When an MFM capacitor of tetragonal (P4mm) PbZr0.5Ti0.5O3 (001) with its Ni-terminated NiAl(001) top and bottom electrodes shorted (16 cation planes thick, ending in (Zr,Ti)O2 below and PbO above, ordered alloy, CsCl-type NiAl strained to fit the film, abrupt single-domain model, polarized toward the top interface, at the interface that the polarization points away from) is calculated with r²SCAN+rVV10 (remark: not checked against measurements), the areal density of Ti(film)–Ni(electrode) contacts is 12.6 per nm², the minimum distance between Ti in the film and Ni in the electrode is 2.96 Å, the average contact length d_avg from titanium in the film to nickel in the electrode is 2.99 Å, the areal density of Zr(film)–Al(electrode) contacts is 3.1 per nm², the minimum distance between Zr in the film and Al in the electrode is 3.47 Å and the average contact length d_avg from zirconium in the film to aluminum in the electrode is 3.47 Å.